* Hf substituting for In near the a-HfO<sub>2</sub>/a-In<sub>2</sub>O<sub>3</sub> interface, depth in a-In<sub>2</sub>O<sub>3</sub> = 3.0 Å, relative to interface 1: r2SCAN meta-GGA (remark: one site in one model; the glass itself may hold the carrier; includes a wider rearrangement of the stack; the same calculation in HSE06 missed its lab check) E<sub>t</sub> − E<sub>v</sub> (+3/+1), a-In<sub>2</sub>O<sub>3</sub> 0.21 eV